Simulation summary

Rh2Pd7 (Fmmm) was studied in SevenNet-l3i5 (machine-learned potential), where its G_VRH equals 58.57 GPa, its VRH Young's modulus equals 158.3 GPa, its isotropic Poisson ratio (VRH) equals 0.352, its v_L (polycrystal) equals 4.700 km s⁻¹, its v_t (polycrystal) equals 2.248 km s⁻¹ and its Debye temperature from elastic wave velocities equals 304.3 K.
Within PET-MAD-S 1.6 (machine-learned potential), Cd₃Mg₂S₄Se (Imm2) is found to have a G_VRH of 39.52 GPa, a VRH Young's modulus of 101.0 GPa, an isotropic Poisson ratio (VRH) of 0.278, a v_L (polycrystal) of 5.085 km s⁻¹, a v_t (polycrystal) of 2.822 km s⁻¹ and a Debye temperature from elastic wave velocities of 345.7 K.
Within MACE-MPA-0 (machine-learned potential), YSn₃ (I4/mmm) is found to have a G_VRH of 20.20 GPa, a VRH Young's modulus of 53.74 GPa, a C11 of 81.48 GPa, a C12 of 36.39 GPa, a C13 of 41.03 GPa and a C33 of 74.18 GPa.
GaBAs₂ (P-4m2) was studied in PBEsol+D3(BJ), where its G_VRH equals 66.78 GPa, its VRH Young's modulus equals 164.6 GPa, its C11 equals 199.8 GPa, its C12 equals 31.88 GPa and its C13 equals 67.66 GPa.
Within SevenNet-0+D3(BJ) (machine-learned potential), InSb₃S₂Te₄ (Pm) is found to have a G_VRH of 10.97 GPa, a VRH Young's modulus of 29.50 GPa and an isotropic Poisson ratio (VRH) of 0.344.
ZrScGa₄ (P6/mmm) was studied in PET-OMAD-S (machine-learned potential), where its G_VRH equals 51.33 GPa, its VRH Young's modulus equals 130.5 GPa, its C11 equals 171.8 GPa, its C12 equals 72.60 GPa, its C13 equals 71.69 GPa and its C33 equals 106.7 GPa.
Within GGA-PBEsol, Na3Ag3As2 (R-3m) is found to have a G_VRH of 13.52 GPa, a VRH Young's modulus of 35.94 GPa, a C11 of 65.74 GPa, a C12 of 21.41 GPa and a C13 of 20.31 GPa.
Mg2TiGeO6 (C2/m) was studied in MACE-MPA-0 (machine-learned potential), where its G_VRH equals 54.12 GPa, its VRH Young's modulus equals 146.2 GPa, its isotropic Poisson ratio (VRH) equals 0.351, its v_L (polycrystal) equals 7.216 km s⁻¹, its v_t (polycrystal) equals 3.459 km s⁻¹ and its Debye temperature from elastic wave velocities equals 542.4 K.
Ag2Zn2F7 (C2/m) was studied in SevenNet-l3i5 (machine-learned potential) (remark: doubtful: it relaxed to a cell whose proportions differ from the given one's by over 8%), where its G_VRH equals 5.78 GPa, its VRH Young's modulus equals 16.35 GPa, its isotropic Poisson ratio (VRH) equals 0.415, its v_L (polycrystal) equals 3.079 km s⁻¹, its v_t (polycrystal) equals 1.172 km s⁻¹ and its Debye temperature from elastic wave velocities equals 153.3 K.
Ru₄SiGe (Pmn2₁) was studied in SevenNet-0 (machine-learned potential), where its G_VRH equals 40.63 GPa, its VRH Young's modulus equals 115.2 GPa, its isotropic Poisson ratio (VRH) equals 0.418, its v_L (polycrystal) equals 5.319 km s⁻¹, its v_t (polycrystal) equals 2.000 km s⁻¹ and its Debye temperature from elastic wave velocities equals 282.0 K.
Mo₄AlGeC₂ (P-6m2) (on the lattice of Nb4AlGeC2) was studied in PET-OMat-S (machine-learned potential), where its G_VRH equals 52.59 GPa, its VRH Young's modulus equals 136.2 GPa, its C11 equals 185.9 GPa, its C12 equals 63.32 GPa, its C13 equals 87.93 GPa and its C33 equals 145.3 GPa.
Co₆IrPt (P4/mmm) was studied in SevenNet-l3i5 (machine-learned potential), where its G_VRH equals 101.7 GPa, its VRH Young's modulus equals 264.0 GPa, its C11 equals 268.8 GPa, its C12 equals 185.5 GPa, its C13 equals 184.0 GPa and its C33 equals 317.9 GPa.